First-principles data

In4Al2AsPSb4 (C2) by LAK (remark: doubtful: it includes the strain energy of another functional's geometry) → mixing energy relative to In2AlPSb2 and In2AlAsSb2 in the Imm2 structure -0.709 meV/atom